## α-cristobalite SiO2(101) surface with 4.9 single silanol groups per nm², O atom (in C4H10AlO4; bonded to C and Al; accepting an H bond from O) of the adsorbed product of the step O-AlMe(OiPr)* + O3 → O-AlMe(OCMe2-OOOH)* (earlier: AlMe2(OiPr) monomer binds at O-H and loses Me as CH4), adsorbate coverage of 0.61 per nm²
PBEsol ΔSCF on r2SCAN+rVV10 geometries results
remark: its lab check passed, but had no case like this; the product may have lower forms
binding energy E_b of the oxygen 1s level with respect to the vacuum level of the surface without adsorbates (calibrated to one measured line): 537.11 eV
O 1s core-level shift with respect to the substrate line: -0.83 eV

## 4H-SiC in P63mc, Al on Si's site next to interstitial C, 4H polytype, charge 0, spin 1/2, on the quasi-cubic site of Si, about Cs symmetry, nucleus: C with 3 Si at 1.85 to 1.86 Å and 1 Al at 1.94 Å, 2.84 Å from the atom with the most spin, mean of 2 alike
hybrid DFT (HSE06) results
isotropic ¹³C hyperfine coupling constant: 12.1 MHz
b(¹³C) (where A∥ = a + 2b): 1.32 MHz
net spin within the atom's Voronoi cell: 0.012 electrons
atomic s spin population ρ_s (PAW sphere): 0.002 electrons
atomic p spin population ρ_p (PAW sphere): 0.005 electrons

## diffusion of the interstitial H along the Σ13 (510)[001] symmetric tilt grain boundary in rock-salt TiN
DFT (r2SCAN) results
remark: not checked against measurements
migration barrier along [001]: 1.03 eV

## Si(100)-(2×1), with one H on each dimer atom, etch step (*Si)2(*SiH)Si(NH2) + H2O(g) → (*Si)2Si(NH2)(OH) + *SiH2 (H2O breaking the Si-Si dimer bond), 1.18 nm² cell
rev-vdW-DF2//r2SCAN+rVV10 results
remark: r2SCAN+rVV10 missed its lab check on barriers
reaction barrier measured from the adsorbed initial state: 1.28 eV
transition-state energy relative to the separated reactants: 0.95 eV
reverse barrier height: 1.85 eV

## an adlayer of Al(CH3) on Ru(10-15), 1.35 nm² cell
RPBE//rev-vdW-DF2 results
remark: not checked against measurements
E_form per adsorbate (mean, 0.7 nm⁻², reference states Al(s), CH4(g), H2(g)): -1.24 eV
E_form per adsorbate (mean, 3.0 nm⁻², reference states Al(s), CH4(g), H2(g)): -1.06 eV
E_form per adsorbate (mean, 4.4 nm⁻², reference states Al(s), CH4(g), H2(g)): -0.99 eV
E_form per adsorbate (mean, 8.9 nm⁻², reference states Al(s), CH4(g), H2(g)): -0.53 eV
E_form per adsorbate (mean, 11.8 nm⁻², reference states Al(s), CH4(g), H2(g)): -0.15 eV

## gas-phase reaction SiCl3(CH2CH2CH3) + Si(NH2)(OSiH3)3 → Si(OSiH3)3(NHSiCl2(CH2CH2CH3)) + HCl, second reactant: a molecular model of an amino group on oxide; surface modeled: silicon oxynitride
ωB97M-V//ωB97X-D3(BJ) results
remark: not checked against measurements
molar reaction enthalpy Δ_rH at T = 298 K: 3.0 kJ/mol
ΔG of reaction at 100 °C and 1 bar: 27.1 kJ/mol
ΔG of reaction at 200 °C and 1 bar: 34.1 kJ/mol
ΔG of reaction at 300 °C and 1 bar: 41.0 kJ/mol
ΔG of reaction at 400 °C and 1 bar: 47.9 kJ/mol

## near-interfacial (V_O + NH) defect in a-SiO2/a-InGaZnO4 heterostructure model 2, 5.7 Å from interface 1 on the amorphous SiO2 side
hybrid DFT (HSE06) results
remark: one site in one model; not checked against measurements
energy of the passivating reaction with atom exchange against N2 and H2 molecules (negative when exothermic), Fermi level mid-gap in amorphous InGaZnO4: -1.70 eV
reaction energy of defect + NH3 → passivated defect + H2 (negative if exothermic), Fermi level at mid-gap of amorphous InGaZnO4: -0.59 eV

## low-density a-InGaZnO4 model with ρ = 5.24 g·cm⁻³, O atom (bonded to 1 In, 1 Ga and 1 Zn at 1.80 to 2.17 Å) (the higher in coupling of 2 such), quenched sample no. 6, free of defects
HSE06 on r2SCAN geometries results
remark: such values missed their lab check; a learned potential made the glass
¹⁷O C_Q: 5.62 MHz